With r2SCAN+rVV10, we obtain for C20H36N2O4 (space group P-1) a cell volume per atom of 8.1 A^3/atom. With r2SCAN+U, we obtain for ZnCrO(PO4) (space group C2/c, No. 15) a cell volume per atom of 11.2 A^3/atom. With r2SCAN+U, we obtain for Na2MnF5 (space group P21/c) a cell volume per atom of 12.8 A^3/atom. Calculations on HfTiAs (space group Pnma, No. 62) with r2SCAN yield a cell volume per atom of 17.3 A^3/atom.